CdI2-type cobalt dioxide
functional: r2SCAN+U+rVV10
maximum magnetic moment on an individual atom: 1.04 μB
μ_0M: 0.00 T

cesium tetrachloromanganate(II) in I4/mmm
functional: PBE
formation energy per atom: -1.68 eV/atom
lab value: Cs2MnCl4 (phase not stated): formation enthalpy -333.8 kcal/mol (298 K, solution calorimetry)

TiBeSi in P-6m2
functional: PBE
magnetization M: 0.00 μ_B/atom

ThCo5 in P6/mmm, transition: Curie
functional: PBE linear response, Monte Carlo
Curie point from linear-response theory: 898 K
lab value: Curie temperature 415 K

Rb2KAlF6 in Fm-3m
functional: r2SCAN
incompressibility: 45 GPa

Tl4SnTe3 in R-3m
functional: r2SCAN+rVV10
shear modulus: 13 GPa
Young modulus: 33 GPa

Cs5Ni4O9 in Immm
functional: r2SCAN
remark: the magnetic order is undecided
magnetization M: 0.28 μ_B/atom

Cs2HgPdCl6 in I4/mmm
functional: r2SCAN+rVV10
calculated bandgap: 1.11 eV

Th7Fe3 in P63mc
functional: r2SCAN
magnetization M: 0.00 μ_B/atom

Lu2NpSc2Pt5 in Cmcm
functional: r2SCAN
formation energy per atom: -1.27 eV/atom

TlMgBr3 in P63/mmc
functional: r2SCAN
formation energy per atom: -1.40 eV/atom

SrOsSi in P4/nmm
functional: r2SCAN+rVV10
density: 7.32 g/cc
cohesive energy: 5.56 eV/atom
total density of states (TDOS) at E_F: 0.346 per eV per atom